Calculated properties

Task: estimate the r2SCAN+rVV10 result for Cs4OCl2 (Cmmm).
Answer: volume 44.0 Å³ per atom

Q: What does DFT (r2SCAN) give for CdTeSe (P213, no. 198)?
A: The density is 6.31 g/cm³, the energy above competing phases is 122 meV/atom and the cohesive energy is 2.34 eV/atom.

Task: estimate the hybrid DFT (HSE06) result for Li2BeGeS4 (I-4, no. 82) (temperature: 300, grain: 20).
Answer: lattice thermal conductivity in its best direction at 300 K by the Boltzmann equation in HSE06 16.55 W/(m K), mean lattice thermal conductivity with one isotope of each element at 300 K by the Boltzmann equation in HSE06 14.73 W/(m K), share of the heat-carrying phonons' scattering that is by four-phonon collisions at 300 K by the Boltzmann equation in HSE06 8.0 %, free path beyond which half of the heat is carried at 300 K by the Boltzmann equation in HSE06 86.7 nm, lattice thermal conductivity along a at 300 K by the Boltzmann equation in HSE06 12.89 W/(m K) and lattice thermal conductivity along b at 300 K by the Boltzmann equation in HSE06 12.89 W/(m K)

Task: estimate the DFT (r2SCAN) result for NaBaBr3 (Cmcm, no. 63).
Answer: bulk modulus 22 GPa